## LaSI (Pmmn)
r2SCAN+D4 results
lowest optical vibration at Γ: 21 cm⁻¹
highest vibration at Γ, with the longitudinal shift: 314 cm⁻¹
least principal static permittivity: 5.47